gas-phase dissociative ionization e⁻ + ZrF4(NHMe2) → ZrF3(NHMe2)⁺ + F + 2 e⁻; ωB97M-V//ωB97X-D3(BJ) (remark: not checked against measurements); thermodynamic energy threshold E_thr at 0 K: 12.44 eV
dissociative electron attachment to gas-phase SiF₂(OH) forming OH⁻ and SiF₂; CCSD(T)//ωB97X-D3(BJ) (remark: not checked against measurements); thermodynamic energy threshold E_thr at 0 K: 1.62 eV
dipolar dissociation (DD) channel e⁻ + H₂CN → H⁻ + [HCN]⁺ + e⁻ (gas phase), parent molecule: methaniminyl radical; B2GP-PLYP-D3(BJ)//ωB97X-D3(BJ) (remark: not checked against measurements); thermodynamic energy threshold E_thr at 0 K: 14.03 eV
gas-phase dissociative ionization e⁻ + SiH2(OSiMe3) → SiH(OSiMe3)⁺ + H + 2 e⁻; B2GP-PLYP-D3(BJ)//ωB97X-D3(BJ) (remark: not checked against measurements); thermodynamic energy threshold E_thr at 0 K: 10.27 eV
the gas-phase dissociative electron attachment e⁻ + HfH2 → HfH + H⁻; ωB97M-V//ωB97X-D3(BJ) (remark: not checked against measurements; spin-contaminated); thermodynamic energy threshold E_thr at 0 K: 2.13 eV
EI fragmentation HfF(OH)₂ + e⁻ → [OH]⁺ + HfF(OH) + 2e⁻ (gas phase); B2GP-PLYP-D3(BJ)//ωB97X-D3(BJ) (remark: not checked against measurements); thermodynamic energy threshold E_thr at 0 K: 18.42 eV
dissociative (e,2e) reaction of gas-phase SFCl leading to neutral SCl and the F⁺ ion; PBE0-D3(BJ)//ωB97X-D3(BJ) (remark: not checked against measurements); thermodynamic energy threshold E_thr at 0 K: 20.86 eV
dissociative electron attachment to gas-phase GaO(OH) forming OH⁻ and GaO; ωB97M-V//ωB97X-D3(BJ) (remark: not checked against measurements); thermodynamic energy threshold E_thr at 0 K: 1.95 eV
gas-phase ion-pair formation e⁻ + GeCl3(NMe2) → GeCl2(NMe2)⁺ + Cl⁻ + e⁻; ωB97M-V//ωB97X-D3(BJ) (remark: not checked against measurements); thermodynamic energy threshold E_thr at 0 K: 7.57 eV
the gas-phase dissociative ionization e⁻ + Zr(NMe2)(OH)3 → Zr(NMe2)(OH)2⁺ + OH + 2 e⁻; PBE0-D3(BJ)//ωB97X-D3(BJ) (remark: not checked against measurements); thermodynamic energy threshold E_thr at 0 K: 11.03 eV
gas-phase dissociative ionization e⁻ + GaCl2(NEt2) → GaCl(NEt2)⁺ + Cl + 2 e⁻; PBE0-D3(BJ)//ωB97X-D3(BJ) (remark: not checked against measurements); thermodynamic energy threshold E_thr at 0 K: 10.98 eV
the gas-phase ion-pair formation e⁻ + IrH2F2 → IrHF2⁺ + H⁻ + e⁻; B2GP-PLYP-D3(BJ)//ωB97X-D3(BJ) (remark: not checked against measurements); thermodynamic energy threshold E_thr at 0 K: 12.41 eV
gas-phase dissociative electron attachment e⁻ + Ti(OEt)2 → Ti(OEt) + OEt⁻; ωB97M-V//ωB97X-D3(BJ) (remark: not checked against measurements; a ground state's spin is unsure); thermodynamic energy threshold E_thr at 0 K: 3.30 eV
I-loss channel forming SnCl₂⁻ in DEA to gaseous SnCl₂I; r2SCAN-D4//ωB97X-D3(BJ) (remark: not checked against measurements); thermodynamic energy threshold E_thr at 0 K: -0.71 eV
OsF₃ + F⁻ channel of DEA to gaseous OsF₄; r2SCAN-D4//ωB97X-D3(BJ) (remark: not checked against measurements; a ground state's spin is unsure); thermodynamic energy threshold E_thr at 0 K: 1.19 eV
Rh⁻ + I channel of DEA to gaseous RhI; PBE0-D3(BJ)//ωB97X-D3(BJ) (remark: not checked against measurements; includes a large, rough spin-orbit shift; an atom's spin-orbit lowering may be too small); thermodynamic energy threshold E_thr at 0 K: 1.75 eV
the gas-phase dissociative electron attachment e⁻ + SiH3(vinyl) → SiH3⁻ + C2H3; ωB97M-V//ωB97X-D3(BJ) (remark: not checked against measurements); thermodynamic energy threshold E_thr at 0 K: 2.68 eV
EI fragmentation TaO(NH₂) + e⁻ → [NH₂]⁺ + TaO + 2e⁻ (gas phase); CCSD(T)//ωB97X-D3(BJ) (remark: not checked against measurements); thermodynamic energy threshold E_thr at 0 K: 15.17 eV
gas-phase dissociative ionization e⁻ + AlH2Ph → AlH2⁺ + Ph + 2 e⁻; CCSD(T)//ωB97X-D3(BJ) (remark: not checked against measurements); thermodynamic energy threshold E_thr at 0 K: 11.11 eV
reaction HfCl₃(NC₄H₈)(g) + e⁻ → HfCl₃⁺(g) + NC₄H₈(g) + 2e⁻, ligand: pyrrolidino; ωB97M-V//ωB97X-D3(BJ) (remark: not checked against measurements); thermodynamic energy threshold E_thr at 0 K: 11.97 eV
the gas-phase ion-pair formation e⁻ + Rh(MeCp)(cod) → Rh(MeCp)⁻ + cod⁺ + e⁻, cod: 1,5-cyclooctadiene; r2SCAN-D4//ωB97X-D3(BJ) (remark: not checked against measurements; the double hybrid and the other functionals disagree); thermodynamic energy threshold E_thr at 0 K: 11.44 eV
the gas-phase ion-pair formation e⁻ + TiF3(OH) → TiF2(OH)⁺ + F⁻ + e⁻; ωB97M-V//ωB97X-D3(BJ) (remark: not checked against measurements); thermodynamic energy threshold E_thr at 0 K: 10.97 eV
the gas-phase ion-pair formation e⁻ + BCl3(OMe2) → BCl3⁻ + Me2O⁺ + e⁻; r2SCAN-D4//ωB97X-D3(BJ) (remark: not checked against measurements); thermodynamic energy threshold E_thr at 0 K: 9.27 eV
gas-phase dissociative electron attachment e⁻ + Fe(C4H6)(CO) → Fe(CO)⁻ + 1,3-C4H6, ligand: butadiene; PBE0-D3(BJ)//ωB97X-D3(BJ) (remark: not checked against measurements); thermodynamic energy threshold E_thr at 0 K: 1.43 eV
gas-phase dissociative ionization e⁻ + SnHEt3 → SnEt3⁺ + H + 2 e⁻; ωB97M-V//ωB97X-D3(BJ) (remark: not checked against measurements); thermodynamic energy threshold E_thr at 0 K: 9.32 eV
gas-phase dissociative ionization e⁻ + Ir(acac)(C2H4) → Ir(acac)⁺ + C2H4 + 2 e⁻, acac: acetylacetonato; PBE0-D3(BJ)//ωB97X-D3(BJ) (remark: not checked against measurements); thermodynamic energy threshold E_thr at 0 K: 9.37 eV
electron-induced heterolytic dissociation TaF₅(NH₃) → TaF₅⁻ + NH₃⁺ in the gas phase; r2SCAN-D4//ωB97X-D3(BJ) (remark: not checked against measurements); thermodynamic energy threshold E_thr at 0 K: 10.19 eV
dipolar dissociation (DD) channel e⁻ + SbClBr → Br⁻ + [SbCl]⁺ + e⁻ (gas phase); r2SCAN-D4//ωB97X-D3(BJ) (remark: not checked against measurements); thermodynamic energy threshold E_thr at 0 K: 7.93 eV
dissociative (e,2e) reaction of gas-phase O₂CH leading to neutral CO₂ and the H⁺ ion, parent molecule: the neutral radical of the formato ligand; ωB97M-V//ωB97X-D3(BJ) (remark: not checked against measurements); thermodynamic energy threshold E_thr at 0 K: 12.90 eV
formation of [SH]⁻ and rearranged [Ta(SH)₂]⁺ from Ta(SH)₃(g) by an electron-impact ion-pair process; CCSD(T)//ωB97X-D3(BJ) (remark: not checked against measurements; a ground state's spin is unsure; the neutral has a lower form); thermodynamic energy threshold E_thr at 0 K: 7.70 eV
gas-phase dissociative electron attachment e⁻ + TaMe3 → TaMe2 + CH3⁻; PBE0-D3(BJ)//ωB97X-D3(BJ) (remark: not checked against measurements; a ground state's spin is unsure); thermodynamic energy threshold E_thr at 0 K: 3.18 eV
gas-phase dissociative ionization e⁻ + [InH3]2 → InH3⁺ (as loosely held pieces) + InH3 + 2 e⁻; r2SCAN-D4//ωB97X-D3(BJ) (remark: not checked against measurements); thermodynamic energy threshold E_thr at 0 K: 10.52 eV